Calculated properties

Rb3As5O9 in P31m, No. 157, constrained to the Cs3As5O9 lattice by DFT-LDA => directional harmonic mean hole mass ⟨1/m_h*⟩⁻¹ 1.909 m₀
InAl2GaSe6 (indium aluminum gallium selenide), sheet by DFT (PBE) => directional harmonic mean hole mass ⟨1/m_h*⟩⁻¹ 0.503 m₀
SnGeSiN4 in Pm, No. 6 by DFT (PBE) (remark: doubtful) => directional harmonic mean hole mass ⟨1/m_h*⟩⁻¹ 1.849 m₀
SnGe2Si3N8 in C2, +2% biaxial strain in the (001) plane by WC (remark: doubtful) => directional harmonic mean hole mass ⟨1/m_h*⟩⁻¹ 1.354 m₀
ordered In0.5Al0.5N in P3m1, No. 156, +1.5% uniaxial deformation along [0001] by r2SCAN meta-GGA => directional harmonic mean hole mass ⟨1/m_h*⟩⁻¹ 0.487 m₀
Ag2CO3 in P21/m, -1.6% uniaxial strain along [010] by WC (remark: doubtful) => directional harmonic mean hole mass ⟨1/m_h*⟩⁻¹ 1.174 m₀
Mg4GeSiO8 in C2/m, No. 12, constrained to the Mg4SnSiO8 lattice by r2SCAN meta-GGA (remark: doubtful) => directional harmonic mean hole mass ⟨1/m_h*⟩⁻¹ 3.193 m₀
β-Ge3N4, +3% uniaxial deformation along [0001] by DFT (PBEsol) => directional harmonic mean hole mass ⟨1/m_h*⟩⁻¹ 1.341 m₀, elastic strain energy 11.71 meV per atom, uniaxial stress (tension positive) 10.09 GPa
Cs4BiTaCl12 (cesium bismuth tantalum chloride) in R-3m, No. 166 by DFT (PBE) => directional harmonic mean hole mass ⟨1/m_h*⟩⁻¹ 3.353 m₀
SnTi2Li4SiO10 in P-4m2, No. 115 by DFT (PBEsol) => directional harmonic mean hole mass ⟨1/m_h*⟩⁻¹ 1.570 m₀
Ba2MgTe3 (barium magnesium telluride) in P-6, No. 174 by DFT (PBEsol) (remark: doubtful) => directional harmonic mean hole mass ⟨1/m_h*⟩⁻¹ 0.936 m₀
PbMnSe2 (lead manganese selenide) in I4_1/amd, No. 141 by DFT (PBE) (remark: doubtful: the gap is so narrow that the bands may be inverted) => directional harmonic mean hole mass ⟨1/m_h*⟩⁻¹ 0.261 m₀
LaYBr3Cl3 in P-6 by DFT-LDA (remark: doubtful) => directional harmonic mean hole mass ⟨1/m_h*⟩⁻¹ 0.986 m₀
La2ScAlO6 in R-3, +2% biaxial strain in the (0001) plane by DFT (PBEsol) => directional harmonic mean hole mass ⟨1/m_h*⟩⁻¹ 0.965 m₀, elastic strain energy 10.50 meV per atom, average in-plane normal stress (+ tensile, − compressive) 7.213 GPa
14H-SiC, (0001) plane strained biaxially by +1.6% by DFT (PBEsol) => directional harmonic mean hole mass ⟨1/m_h*⟩⁻¹ 0.502 m₀, average in-plane normal stress (+ tensile, − compressive) 8.915 GPa [experimental value: unstrained SiC (phase not stated): hole mass 1 m_e]
BaSrHf2O6 in Fm-3m by WC => directional harmonic mean hole mass ⟨1/m_h*⟩⁻¹ 1.192 m₀